DFT results

hexagonal Ti$_{3}$Sn, Sn-site Ag (Ag$_{\mathrm{Sn}}$), 25% Ag
functional: PBEsol
remark: doubtful: the average over energy may be far from the value at the Fermi level itself, and can even change the other way
density of states within about 0.4 eV of the Fermi level: 1.217 states/eV per atom

tetragonal intermetallic MoRh$_{2}$Co (I4/mmm)
functional: PBEsol+DMFT
theoretical band gap: 0.00 eV